DFT results

Calculations on PdLi$_{2}$Sb [F$\bar{4}$3m, No. 216] (r2SCAN-relaxed structure) with r²SCAN + spin-orbit coupling yield a ρ₀λ product (constant mean free path approximation) of 12.0 ×10⁻¹⁶ Ω m².
With CCSD(T)//ωB97X-D3(BJ), we obtain for the reaction Zn(NH$_{2}$)$_{2}$(g) → Zn(NH$_{2}$)(g) + NH$_{2}$(g) (remark: not checked against measurements) a 0 K bond dissociation energy of 3.78 eV.
With r²SCAN, we obtain for an extra Sn atom in amorphous InGaZnO4 (charge +4, mean over cells' lowest sites) (remark: a learned potential made the glass) a Bader partial charge of tin of 2.53 e and a total magnetic moment of 0 μB.
Calculations on Mg on As's site in α-As2Te3 [C2/m] (on the 4i site with 6 Te neighbours at a mean 2.88 Å, with the pure elements as reservoirs) with HSE (remark: not checked against measurements) yield a defect formation enthalpy with the Fermi energy at midgap of -1.82 eV, a most stable charge state with the Fermi level at midgap of -1 e and an E$_{form}$ at the VBM (q = -1) of -1.44 eV.
With HSE, we obtain for interstitial H near the interface of Al2O3 on 4H-SiC(0001) (2.5 Å into the 4H-SiC from interface 1, the Si face, (0001), of 4H-SiC against Al2O3, bonded to 1 C + 1 Si at charge +1, bonded to 3 Si at charge -1) (remark: one site in one model; a metastable level; its depth differs with its charge; this method missed its lab check; includes rebonding) a vertical (0 → +1) level relative to the valence band maximum of 4H-SiC of -0.18 eV, a relaxation energy after the vertical transition from charge 0 to +1 of 2.95 eV and a mass-weighted displacement ΔQ between charge states +1 and 0 of 3.1 amu^½ Å.
Calculations on an isolated neutral Ga–Nb atom pair (sign convention: + for a positive Nb end, state: lowest found) with scalar-relativistic r²SCAN yield a μ at 0.3 Å separation of -0.29 D, a μ at 0.35 Å separation of 0.27 D, a μ at 0.4 Å separation of 4.22 D, a μ at 0.45 Å separation of 4.00 D, a μ at 0.5 Å separation of 3.27 D and a μ at 0.6 Å separation of 3.24 D.
Calculations on wurtzite AlN with 16.7% Mg and 16.7% Zr on the cation sublattice ((0001) film, equibiaxial strain +3%, one SQS realization, cell contents Al$_{32}$Mg$_{8}$Zr$_{8}$N$_{48}$) with r²SCAN+rVV10 (remark: this method missed its lab check) yield a high-frequency relative permittivity ε$_{∞}$ perpendicular to c of 4.99 and an ε∞ (E ∥ c) of 5.24.
With LC-ωPBE-D3(BJ)/SMD//B3LYP-D4, we obtain for In-Sb bond breaking by H2O in the water-solvated In(OH)$_{2}$(H$_{2}$O)-SbH$_{2}$ cluster model of InSb (pure-water hydrolysis, 3 explicit water molecules added) (remark: this method missed its lab check; includes the metal's uptake of water; the metal may hold too few waters) a free energy of the pre-reaction complex with respect to the isolated reactants at 25 °C of -4.5 kJ/mol, a Gibbs energy of the first transition state relative to the separated reactants (2 H transfers, 25 °C) of 105.1 kJ/mol, a G$_{INT}$ − ΣG(isolated reactants) at 25 °C for the intact-bond intermediate with nothing new on the metal apart from water of 50.9 kJ/mol and a relative free energy of the product complex (PC) at 25 °C, with the sum of the isolated reactants set to zero of 55.0 kJ/mol.
Calculations on the gas-phase reaction [Ba(NEt2)2]2 → 2 Ba(NEt2)2 with a collision-limit estimate on PBE0-D3(BJ) (remark: not checked against measurements) yield a maximum possible log10 k∞ at 200 °C, k∞ in s⁻¹ of 0.5, a maximum possible log10 k∞ at 300 °C, k∞ in s⁻¹ of 4.2 and a maximum possible log10 k∞ at 400 °C, k∞ in s⁻¹ of 6.7.
Calculations on thermal ALD of RuSi on Ru/Si-terminated CsCl-type RuSi(110) from Ru(C6H6)(chd), then SiHCl3, then H2 (doses: 10 Pa for 2 s then 100 Pa for 10 s then 100 Pa for 10 s, with 5 s purges, chd: 1,3-cyclohexadiene) with a mean-field microkinetic model on optB88-vdW//rev-vdW-DF2 (worse than guessing on published processes) (remark: this model missed its lab check; growth from the precursor alone may be false; the model has no sink for the precursor's carbon, so any that stays limits growth; some by-products' volatility is assumed; self-limited growth, off the film's composition) yield a net Ru loading per cycle at T = 400 °C of 2.3 atoms/nm² and a net Si loading per cycle at T = 400 °C of 0.60 atoms/nm².
Calculations on gaseous AlF(NH2)⁻ (anion of: amidofluoroaluminium) with ωB97M-V//ωB97X-D3(BJ) yield a lowest-energy spin multiplicity of 1.
Calculations on an O atom (bonded to 3 In and 1 Zn; 3.71 Å from the defect) at an O vacancy (charge +2; the missing O was bonded to 3 In and 1 Zn; nearest metals Zn at 1.9 Å, In at 1.9 Å, In at 2.6 Å, In at 2.9 Å and In at 3.0 Å) in amorphous In-Ga-Zn-O (In:Ga:Zn = 3:1:2) with r²SCAN (remark: such values missed their lab check; a learned potential made the glass) yield a nuclear quadrupole coupling constant C_Q of ¹⁷O of -2.26 MHz and an electric field gradient asymmetry parameter of 0.39.
With LAK on r²SCAN geometries, we obtain for a Zn atom (bonded to 4 O at 1.92 to 2.00 Å) in amorphous In-Ga-Zn-O (In:Ga:Zn = 3:1:1) (quenched sample no. 1, free of defects) (remark: such values missed their lab check; a learned potential made the glass; the sign means little, as η is near 1) a QCC C_Q for Zn-67 of 9.9 MHz.
With LAK on r²SCAN geometries, we obtain for an In atom (bonded to 5 O at 2.07 to 2.26 Å) in amorphous In-Ga-Zn-O (In:Ga:Zn = 2:1:1) (quenched sample no. 3, free of defects) (remark: such values missed their lab check, which had only other elements; a learned potential made the glass) a ¹¹⁵In quadrupole coupling C_Q (eQV_zz/h) of -69 MHz.
With RPBE at r²SCAN's lattice, we obtain for a complex of C at the Si position and Al at the Si position in β-Si$_{3}$N$_{4}$ (charge state 0, C1 symmetry) a mean separation of the defect's carbon atom from 3 neighbouring nitrogen atoms of 1.390 angstrom.
With transition-state theory on HSE06-D3(BJ)//r²SCAN+rVV10, we obtain for C6H6 adsorbed on methylated amorphous SiO2 (a model of SiOCH), with 2.8 Si-CH3 and 1.4 OH per nm² (1.45 nm² cell) (remark: not checked against measurements; one patch of a glass that a learned potential made; the slab may have a lower form) an Arrhenius activation energy of molecular desorption at 250 °C of 0.59 eV, a lg(k$_{des}$/s⁻¹), molecular desorption, T = 150 °C of 8.1, a lg(k$_{des}$/s⁻¹), molecular desorption, T = 250 °C of 9.4, a lg(k$_{des}$/s⁻¹), molecular desorption, T = 350 °C of 10.3 and a lg(k$_{des}$/s⁻¹), molecular desorption, T = 450 °C of 10.9.
With DD-PBE0 on HSE06 geometries, we obtain for a Mg substitutional in c-Si (charge 0, spin 1, about C3v symmetry, nucleus: Si with 4 Si at 2.32 to 2.36 Å, 2.32 Å from the atom with the most spin, mean of 3 alike) an integrated spin magnetization in the atom's Voronoi volume of 0.014 electrons.
Calculations on Ru at the Al position in ZrAl$_{3}$ [I4/mmm, No. 139] (Al(4d) site in the D0_23 phase) with GGA-PBEsol (remark: not checked against measurements) yield a formation energy relative to the most stable Ru site in the extreme Al-rich limit, where a native defect has zero formation energy of 1.54 eV, a formation energy relative to the most stable Ru site in the extreme Zr-rich limit, where a native defect has zero formation energy of 0.03 eV and an E$_{f}$ − E$_{f}$,min for Ru sites at mid-range chemical potentials of 0.03 eV.
With ωB97M-V//ωB97X-D3(BJ), we obtain for gaseous InHCl (name: chlorohydridoindium) (remark: not checked against measurements) a VIE of 8.42 eV, an ionization energy (adiabatic) of 7.35 eV, an electron affinity (vertical) of 1.70 eV, an EA_ad of 2.19 eV and a negative-ion vertical detachment energy of 2.51 eV.
Calculations on layered hexagonal (held flat) ZnO with Mg on 33.3% of the cation sites (clamped to the wurtzite phase's (0001) plane at +3% biaxial strain, one quasi-random Zn32Mg16O48 cell) with r²SCAN+rVV10 yield an effective CN of Zn of 3.9, a mean bond length at Zn sites of 1.969 angstrom, an effective CN of Mg of 4.4, a mean bond length at Mg sites of 1.981 angstrom, an effective CN of O of 4.1 and a mean bond length at O sites of 1.974 angstrom.
With r²SCAN+rVV10, we obtain for ZrO$_{2}$:(Y,Nb) in the polar Pca2₁ phase, on 6.25% and 6.25% of cation sites respectively (film orientation (001), biaxial strain +2%, alloy model: one Zr$_{28}$Y$_{2}$Nb$_{2}$O$_{64}$ SQS, domain state: single, tensor axes: 1 = long axis, 3 = P direction from the fluorite reference) (remark: not checked against measurements) a clamped-film piezoelectric coefficient d$_{33}$,f along the film normal of -7.45 pm/V.
With HSE, we obtain for P at the Be position in wurtzite BeO (atoms exchanged with reservoirs of the pure elements) (remark: not checked against measurements) an E$_{form}$ at the VBM (q = -2) of 22.67 eV and an E$_{form}$ at the VBM (q = -3) of 29.72 eV.
Calculations on atomic F adsorbed on Si-terminated MnP-type RhSi(011) (axes b < a < c) with RPBE//rev-vdW-DF2 (remark: the same calculation in rev-vdW-DF2 missed its lab check on binding energies) yield a Gibbs adsorption energy within the harmonic approximation at 200 °C and 10 Pa of -4.07 eV, a Gibbs adsorption energy within the harmonic approximation at 300 °C and 10 Pa of -3.86 eV and a Gibbs adsorption energy within the harmonic approximation at 400 °C and 10 Pa of -3.65 eV.
Calculations on MoF6 adsorbed on a full inhibitor layer of ethanol (bound by EtOH + OH* → C2H5O* + H2O; 5.4 per nm²) on amorphous Al2O3 with 7.2 OH per nm² (1.11 nm² cell) with r²SCAN+rVV10 (remark: one patch of a glass that a learned potential made; the adsorbed precursor has a lower state, perhaps behind a barrier; the slab has a lower form) yield a nearest-neighbour distance from the molecule's F to surface H of 1.66 angstrom, a shortest distance from the molecule's Mo to an inhibitor's O of 2.11 angstrom, a Δz of the precursor's Mo from the undisturbed layer's top heavy atom, positive above it of -1.6 angstrom and a net molecular charge in the adsorbed state (Bader partitioning) of -0.35 e.